Within detailed balance with unit sticking on RPBE//rev-vdW-DF2, SiH2F2* on Mo(110) (remark: the same calculation in rev-vdW-DF2 missed its lab check on binding energies; some starts fell apart, so it may be short-lived) is found to have a log10 of the desorption rate constant in s⁻¹ at 200 °C of 1.6, a log10 of the desorption rate constant in s⁻¹ at 300 °C of 4.3 and a log10 of the desorption rate constant in s⁻¹ at 400 °C of 6.1.